Calculated properties

| Compound | Case | Functional | Remark | Ga 2p core-level shift (CLS) from the mean Ga binding energy in the pristine film [eV] |
|---|---|---|---|---|
| amorphous-phase InGaZnO4 | Ga atom (with a share of the trapped electrons; neighbours O at 1.84, 1.84 and 1.94 Å; nearest metal Ga at 2.60 Å; 2.92 Å from the defect) at an O vacancy holding one H (charge -1; as H on metal; the missing O was bonded to 1 In, 1 Ga and 1 Zn; nearest metals Zn at 2.0 Å, In at 2.1 Å, Ga at 2.2 Å, Ga at 2.6 Å and Ga at 2.9 Å) | LAK ΔSCF on r2SCAN geometries | not checked against measurements; a learned potential made the glass; it may ionize in a larger cell; metals trap two of the electrons, and in HSE06 such forms are almost never as stable as charge +1; without the cell's charged background, about 0.2 eV higher per unit of positive charge | -0.73 |